Computed values

Formula & Space group & Functional & Remark & Result \\
\hline
PdZr3S & Cmcm, no. 63 & DFT-r2SCAN & - & elastic modulus c44 47.4 GPa; elastic modulus c55 53.4 GPa; elastic modulus c66 61.5 GPa \\
SnPd2Lu & Fm-3m, no. 225 & DFT-r2SCAN & - & elastic modulus c11 156 GPa; elastic modulus c12 114 GPa; elastic modulus c44 43.7 GPa \\
UOTe & P4/nmm, no. 129 & DFT-r2SCAN & - & elastic modulus c11 166 GPa; elastic modulus c12 78.5 GPa; elastic modulus c13 49.8 GPa; elastic modulus c33 44.6 GPa; elastic modulus c44 59.3 GPa; elastic modulus c66 85.2 GPa \\
CuRhZrHf & Amm2, no. 38 & DFT-r2SCAN & - & elastic modulus c11 223 GPa; elastic modulus c12 154 GPa; elastic modulus c13 124 GPa; elastic modulus c22 146 GPa; elastic modulus c23 115 GPa; elastic modulus c33 239 GPa \\
AuRb2H3 & C2/c, no. 15 & DFT-r2SCAN & - & elastic modulus c44 4.9 GPa; elastic modulus c55 6.4 GPa; elastic modulus c66 8.3 GPa; elastic modulus c15 -0.5 GPa; elastic modulus c25 3.7 GPa; elastic modulus c35 1.2 GPa \\
Pt5NiSc4 & C2/m, no. 12 & DFT-r2SCAN & - & elastic modulus c44 66.0 GPa; elastic modulus c55 26.0 GPa; elastic modulus c66 51.7 GPa; elastic modulus c15 -4.6 GPa; elastic modulus c25 -2.4 GPa; elastic modulus c35 2.7 GPa \\
Pt2Pd4B & Fddd, no. 70 & DFT-r2SCAN & - & elastic modulus c44 49.0 GPa; elastic modulus c55 24.4 GPa; elastic modulus c66 50.7 GPa \\
PdHfGe & P21/m, no. 11 & DFT-r2SCAN & - & elastic modulus c46 1.9 GPa \\
C5H5ClCuN3O2 & P21/c & r2SCAN+rVV10 & - & elastic modulus c46 -2.4 GPa \\
La2Pd4Ga3Sn & P-4m2 & DFT-r2SCAN & - & elastic modulus c11 155 GPa; elastic modulus c12 55.4 GPa; elastic modulus c13 100 GPa; elastic modulus c33 130 GPa; elastic modulus c44 21.5 GPa; elastic modulus c66 11.7 GPa \\
FeCaPN & P4/nmm, no. 129 & DFT-r2SCAN & - & elastic modulus c11 230 GPa; elastic modulus c12 102 GPa; elastic modulus c13 75.9 GPa; elastic modulus c33 253 GPa; elastic modulus c44 79.7 GPa; elastic modulus c66 100 GPa \\
V3MgO7 & Pnma, no. 62 & r2SCAN+U & - & elastic modulus c44 31.9 GPa; elastic modulus c55 31.0 GPa; elastic modulus c66 22.0 GPa \\
Co2Fe3P6TeO24 & P1 & r2SCAN+U & - & elastic modulus c44 52.7 GPa; elastic modulus c55 50.2 GPa; elastic modulus c66 53.6 GPa; elastic modulus c14 -1.0 GPa; elastic modulus c15 -7.7 GPa; elastic modulus c16 -10.2 GPa \\
Mn2BaAsN2 & P-1, no. 2 & DFT-r2SCAN & - & elastic modulus c44 18.3 GPa; elastic modulus c55 17.6 GPa; elastic modulus c66 15.8 GPa; elastic modulus c14 -6.1 GPa; elastic modulus c15 12.6 GPa; elastic modulus c16 9.7 GPa \\
ZrLi2F6 & C2/c, no. 15 & DFT-r2SCAN & - & elastic modulus c46 7.1 GPa \\
ZnIr4Ca2Si3 & P-4m2, no. 115 & DFT-r2SCAN & - & elastic modulus c11 243 GPa; elastic modulus c12 111 GPa; elastic modulus c13 129 GPa; elastic modulus c33 233 GPa; elastic modulus c44 51.5 GPa; elastic modulus c66 79.0 GPa \\
Pt3Pd3Fe2 & Pmmm, no. 47 & DFT-r2SCAN & - & elastic modulus c44 102 GPa; elastic modulus c55 104 GPa; elastic modulus c66 108 GPa \\
CrAlO4 & Cmmm, no. 65 & r2SCAN+U & - & elastic modulus c44 135 GPa; elastic modulus c55 173 GPa; elastic modulus c66 62.6 GPa \\
ZnPdYCa & Amm2, no. 38 & DFT-r2SCAN & - & elastic modulus c11 88.7 GPa; elastic modulus c12 53.6 GPa; elastic modulus c13 52.8 GPa; elastic modulus c22 70.9 GPa; elastic modulus c23 40.9 GPa; elastic modulus c33 72.0 GPa \\
KCrV2O7 & P2/c & r2SCAN+U & - & elastic modulus c46 -16.6 GPa \\
YRh5Sn2 & Immm & DFT-r2SCAN & elastically unstable & elastic modulus c11 179 GPa; elastic modulus c12 113 GPa; elastic modulus c13 132 GPa; elastic modulus c22 180 GPa; elastic modulus c23 141 GPa; elastic modulus c33 238 GPa \\
Ba4Te3F2 & C2/m & r2SCAN+rVV10 & - & elastic modulus c11 44.2 GPa; elastic modulus c12 28.4 GPa; elastic modulus c13 27.6 GPa; elastic modulus c22 64.0 GPa; elastic modulus c23 16.5 GPa; elastic modulus c33 71.1 GPa \\
ordered Sr2.5Ca2.5Sb3 & Amm2, no. 38 & r2SCAN+rVV10 & - & elastic modulus c11 58.1 GPa; elastic modulus c12 13.8 GPa; elastic modulus c13 13.6 GPa; elastic modulus c22 90.3 GPa; elastic modulus c23 26.9 GPa; elastic modulus c33 92.5 GPa \\
VZrF6 & Fm-3m, no. 225 & r2SCAN+U & - & elastic modulus c11 221 GPa; elastic modulus c12 12.3 GPa; elastic modulus c44 13.3 GPa \\